Calculated properties

the gas-phase ligand exchange Rh(acac)(cod) + AlH(CH3)2 → RhH(cod) + Al(acac)(CH3)2 (acac: acetylacetonate, cod: 1,5-cyclooctadiene) was studied in collision theory for hard spheres 5 Å across (remark: not checked against measurements; no saddle was found, and the real rate may be far lower; one step's saddle wasn't found in DFT; the pair may be trapped as a complex), where its base-10 logarithm of an upper limit to the limiting high-pressure rate constant k∞ in cm³ molecule⁻¹ s⁻¹ at 100 °C equals -9.5, its base-10 logarithm of an upper limit to the limiting high-pressure rate constant k∞ in cm³ molecule⁻¹ s⁻¹ at 200 °C equals -9.4, its base-10 logarithm of an upper limit to the limiting high-pressure rate constant k∞ in cm³ molecule⁻¹ s⁻¹ at 300 °C equals -9.4 and its base-10 logarithm of an upper limit to the limiting high-pressure rate constant k∞ in cm³ molecule⁻¹ s⁻¹ at 400 °C equals -9.4. Within collision-limit rate theory on CCSD(T)//ωB97X-D3(BJ), the gas-phase reaction TiH(CH3)Cl2 + H2 → TiH2(CH3)Cl + HCl (remark: the same calculation in ωB97M-V missed its lab check on rates; no saddle was found, and the real rate may be far lower) is found to have a base-10 logarithm of an upper limit to the limiting high-pressure rate constant k∞ in cm³ molecule⁻¹ s⁻¹ at 100 °C of -36.0, a base-10 logarithm of an upper limit to the limiting high-pressure rate constant k∞ in cm³ molecule⁻¹ s⁻¹ at 200 °C of -30.0, a base-10 logarithm of an upper limit to the limiting high-pressure rate constant k∞ in cm³ molecule⁻¹ s⁻¹ at 300 °C of -26.1 and a base-10 logarithm of an upper limit to the limiting high-pressure rate constant k∞ in cm³ molecule⁻¹ s⁻¹ at 400 °C of -23.4. the gas-phase protolysis SnCl2 + (CH3)2NNH2 → Sn(CH3N(CH3)NH)Cl + HCl was studied in collision-limit rate theory on ωB97M-V//ωB97X-D3(BJ) (remark: this method missed its lab check on rates; no saddle was found, and the real rate may be far lower), where its base-10 logarithm of an upper limit to the limiting high-pressure rate constant k∞ in cm³ molecule⁻¹ s⁻¹ at 100 °C equals -20.7, its base-10 logarithm of an upper limit to the limiting high-pressure rate constant k∞ in cm³ molecule⁻¹ s⁻¹ at 200 °C equals -18.7, its base-10 logarithm of an upper limit to the limiting high-pressure rate constant k∞ in cm³ molecule⁻¹ s⁻¹ at 300 °C equals -17.4 and its base-10 logarithm of an upper limit to the limiting high-pressure rate constant k∞ in cm³ molecule⁻¹ s⁻¹ at 400 °C equals -16.4. the gas-phase ligand exchange Ti(C2H5)F3 + Zn(C2H5)2 → Ti(C2H5)2F2 + Zn(C2H5)F was studied in collision-limit rate theory on r²SCAN-D4//ωB97X-D3(BJ) (remark: not checked against measurements; no saddle was found, and the real rate may be far lower), where its base-10 logarithm of an upper limit to the limiting high-pressure rate constant k∞ in cm³ molecule⁻¹ s⁻¹ at 100 °C equals -22.9, its base-10 logarithm of an upper limit to the limiting high-pressure rate constant k∞ in cm³ molecule⁻¹ s⁻¹ at 200 °C equals -20.1, its base-10 logarithm of an upper limit to the limiting high-pressure rate constant k∞ in cm³ molecule⁻¹ s⁻¹ at 300 °C equals -18.2 and its base-10 logarithm of an upper limit to the limiting high-pressure rate constant k∞ in cm³ molecule⁻¹ s⁻¹ at 400 °C equals -16.8.